Calculated properties

When the gas-phase EI fragmentation CFClI₂ + e⁻ → [CFClI]⁺ + I + 2e⁻ is calculated with PBE0-D3(BJ)//ωB97X-D3(BJ), the thermochemical reaction threshold ΔE(0 K) is 9.68 eV.

When the gas-phase dissociative electron attachment e⁻ + Te(tBu)F → Te(tBu)⁻ + F is calculated with PBE0-D3(BJ)//ωB97X-D3(BJ) (remark: not checked against measurements), the thermochemical reaction threshold ΔE(0 K) is 1.78 eV.

When the loss of Br⁻ from GeClBr on gas-phase electron attachment to leave neutral GeCl is calculated with ωB97M-V//ωB97X-D3(BJ) (remark: not checked against measurements), the thermochemical reaction threshold ΔE(0 K) is 0.15 eV.

When gas-phase negative ion formation via e⁻ + LaOF → LaO⁻ + F is calculated with CCSD(T)//ωB97X-D3(BJ) (remark: not checked against measurements), the thermochemical reaction threshold ΔE(0 K) is 5.02 eV.

When the gas-phase ion-pair formation e⁻ + SeH(SMe) → Se(SMe)⁺ + H⁻ + e⁻ is calculated with CCSD(T)//ωB97X-D3(BJ) (remark: not checked against measurements; spin-contaminated), the thermochemical reaction threshold ΔE(0 K) is 10.50 eV.

We ran ωB97M-V//ωB97X-D3(BJ) on the gas-phase dissociative electron attachment e⁻ + (CF3)2C=CH2 → CF3CCH2 + CF3⁻ (parent molecule: hexafluoroisobutene) (remark: not checked against measurements) and found that its thermochemical reaction threshold ΔE(0 K) is 2.78 eV.

When the gas-phase dissociative ionization e⁻ + MoCl2(OEt) → MoCl(OEt) + Cl⁺ + 2 e⁻ is calculated with ωB97M-V//ωB97X-D3(BJ) (remark: not checked against measurements), the thermochemical reaction threshold ΔE(0 K) is 17.23 eV.

We ran ωB97M-V//ωB97X-D3(BJ) on the gas-phase DEA channel RuO₂(OH)₂ + e⁻ → RuO₂(OH)⁻ + OH (remark: not checked against measurements) and found that its thermochemical reaction threshold ΔE(0 K) is -0.22 eV.